Computed values

[rev-vdW-DF2] Pt4S6TeSe (Cm, No. 8): DOS near E_F (about ±0.4 eV) = 0.231 states/eV per atom, excess enthalpy over a mechanical mixture of Pm Pt2S3Se and Pm Pt2S3Te = 1.929 meV atom⁻¹
[PBEsol] Cu5PtSc6 (Cmmm, No. 65) (remark: without LO-TO splitting): ω_max(Γ) = 266 1/cm
[r2SCAN] HfTiAu2 (C2/m): volume per atom = 18.1 Å³ per atom
[PET-OMat-S (machine-learned potential)] GaAu2Mg (P63/mmc, No. 194), (10-10)-oriented surface, film 7.6 angstroms in thickness: γ_surf = 1.00 J m-2
[HSEsol] Cs2CeI6 (Fm-3m), (111) surface, 6.8 Å film: computed electronic band gap = 2.00 eV
[PBEsol] B2 PdCa, (110)-oriented surface, film 12.3 angstroms in thickness: γ_surf = 0.81 J m-2
[HSE06] TlKI2 (R-3m, No. 166), (11-20)-oriented surface, film 12.3 angstroms in thickness: computed minimum direct band gap = 3.553 eV
[HSE06] InPtU (P-62m, No. 189): DOS near E_F (about ±0.4 eV) = 0.395 states/eV per atom, spin polarization ratio near the Fermi energy = 10.27 %, largest single-site spin moment (m_max) = 2.019 μ_B
[LDA] Ga2Mo2Ti (P4/mbm, No. 127), (100)-oriented surface, film 10.0 angstroms in thickness: computed electronic band gap = 0.00 eV
[PBEsol] Co3Fe3Mn (R3m, No. 160): volume per atom = 10.4 Å³ per atom
[PBEsol] Rb2KPdF6 (I4/m), neutral K-on-Rb antisite, 30-atom cell: DOS near E_F (about ±0.4 eV) = 0.304 states/eV per atom
[r2SCAN] AlCrTaC (P63mc, No. 186), (10-10)-oriented surface, film 10.3 angstroms in thickness (remark: doubtful: differences from other cells or methods may come from unequal k-meshes, smearings or other settings): largest single-site spin moment (m_max) = 2.750 μ_B